First-principles data

- Mg2Al2Te2Se3 (P-3m1): r2SCAN+rVV10 modulus of rigidity 20.1 GPa, Young's modulus of elasticity 50.4 GPa, Poisson's ratio ν 0.26, ρ 4.22 g/cc, B 32.5 GPa, universal anisotropy factor AU 1.1
- TaMnCoAl (F-43m): r2SCAN + SOC split-off energy Δso 0.044 eV, valence-band spin-splitting energy 0.00 meV, SOC-induced conduction-band spin splitting 0.00 meV, k-linear conduction-band spin-splitting coefficient 0.12 eV Å
- ScZr2AuN (P4/mmm): DFT-r2SCAN average interband ε₂ between 800 and 2500 nm 19
- Cs2NaCeF6 (Fm-3m): r2SCAN+U shifted to the HSE06 gap RI (long-wavelength limit) 1.49, optical dielectric constant 2.22, 589 nm refractive index 1.50, reciprocal dispersive power 87, absorption threshold for vertical transitions at α = 1 μm⁻¹ 5.98 eV, calculated onset–gap separation (E_onset − E_gap) 1.49 eV